Compound & Space group & Method & Remark & Energy of mixing from Y2Au2Zn3 and Y2Au2Hg3 in the C2/m structure [meV/atom] \\
\hline
Y2Au2ZnHg2 & Cm, No. 8 & r2SCAN+SOC & doubtful: it includes the strain energy of another functional's geometry & -11.54 \\